DFT results

Q: What does DFT-LDA give for plutonium monosulfide (space group P63/mmc) (started as NiAs type)?
A: The computed band gap is 0.0 eV.
Experimentally, PuS (Fm-3m) has a band gap of 0.24 eV.

Task: estimate the HSE result for ReTa2 (space group I4/mmm) (on the lattice of Ta2Cr).
Answer: Debye temperature from elastic constants 392.9 K

Q: What does DFT-LDA give for Ga5InP2Sb4 (space group P3m1) (at 4 GPa)?
A: The computed band gap is 0.0 eV.

Q: What does SCAN give for PdAu6In2 (space group C2/m)?
A: The electronic DOS in a window of about ±0.2 eV centered on the Fermi energy is 0.271 states/eV per atom.